Calculated properties

[r2SCAN] CuGaSSe (Cc), -1.2% biaxial strain in the (100) plane: directionally averaged hole effective mass (harmonic mean) = 0.308 m_0
[PBEsol] SrSc₂ZrO₆ (P2₁/c, No. 14): directionally averaged hole effective mass (harmonic mean) = 2.445 m_0
[PBEsol] Tl₃GeF₇ (P4/mbm, No. 127), (001) plane strained biaxially by -1.6%: directionally averaged hole effective mass (harmonic mean) = 1.089 m_0, strain energy = 1.425 meV atom⁻¹, average in-plane stress (tensile positive) = -0.627 GPa
[PBE] Sc₃Y₂Al₃N₈ (Cm, No. 8), (010) plane strained biaxially by -1.6%: directionally averaged hole effective mass (harmonic mean) = 1.050 m_0, strain energy = 6.072 meV atom⁻¹, average in-plane stress (tensile positive) = -5.364 GPa